Ir4CdB3 (Pmmm) by r2SCAN => spin polarization of the current (negative for minority spin) 0.0 %, minimum plasma energy ħω_p over all directions 3.23 eV, max. eigenvalue of the ωp tensor 6.34 eV, ρ0λ 13.1 10⁻¹⁶ Ω m², resistivity–mean free path product along the most favorable axis 9.1 10⁻¹⁶ Ω m², resistivity times electron mean free path along the axis where the product is largest 36.2 10⁻¹⁶ Ω m²